Calculations on the (100) WHfTe8 surface in P422 (19.4 Å thick layer) with GGA-PBEsol yield a density of states N(E) averaged over approximately EF ± 0.2 eV of 0.515 states/eV per atom.

Calculations on the (100) surface of Zn2Al5 in C2/m (14.1 Å film) with GGA-PBE yield a density of states N(E) averaged over approximately EF ± 0.2 eV of 0.378 states/eV per atom.

Calculations on the (111) Bi2Au surface in Fm-3m (12.3 Å thick layer) with GGA-PBE yield a density of states N(E) averaged over approximately EF ± 0.2 eV of 0.598 states/eV per atom.

Calculations on the (110) PbAg surface in Pm-3m (7.8 Å thick layer) with GGA-PBEsol yield a density of states N(E) averaged over approximately EF ± 0.2 eV of 0.504 states/eV per atom.

With r²SCAN, we obtain for the (001) B20 MnSi surface in P213 (8.9 Å thick layer) a density of states N(E) averaged over approximately EF ± 0.2 eV of 0.574 states/eV per atom, a spin polarization near the Fermi level of 13.01 % and a maximum atom-resolved spin moment of 3.048 μB.

Calculations on the (111) face of purple plague (Al2Au) (13.9 Å thick layer) with MS2 yield a density of states N(E) averaged over approximately EF ± 0.2 eV of 0.422 states/eV per atom.

Calculations on a (0001)-oriented film of Cu (with a thickness of about 15 Å) with GGA-PBE yield a density of states N(E) averaged over approximately EF ± 0.2 eV of 0.336 states/eV per atom.

Calculations on AuCuSn2 in P-3m1 with RPBE yield a density of states N(E) averaged over approximately EF ± 0.2 eV of 0.349 states/eV per atom and a mean Fermi speed of 11.07 10⁵ m/s.